Crystal & Space group & Method & V/N [A^3/atom] \\
\hline
orthorhombic B₄La₂Mn₄Rh & Fmmm, #69 & PBEsol & 13 \\